Ba2Pb2BiO8 (C2/m) | r²SCAN, from the Fermi surface | mean plasma frequency 1.32 eV
Sr2Eu2Sb2O (I4/mmm) | the free ion's multiplets | free f ion's effective moment at 300 K 7.9 μB
Pt5C2O2Cl10 (P1) | r²SCAN+D4 | formation energy -0.58 eV/atom
LiMnMo2O8 (P-1) | r²SCAN+U | formation energy -2.02 eV/atom